a-InGaZnO4 model prepared by cooling at 3 K/ps, O atom (bonded to 4 Zn; 2.60 Å from the defect) at interstitial H (charge +1; as a hydroxyl; nearest metals Zn at 2.3 Å, Ga at 2.4 Å, Zn at 2.4 Å, In at 2.6 Å and Zn at 2.7 Å) | HSE06 on r2SCAN geometries (remark: such values missed their lab check; a learned potential made the glass; the sign means little, as η is near 1) | C_Q(¹⁷O) -1.53 MHz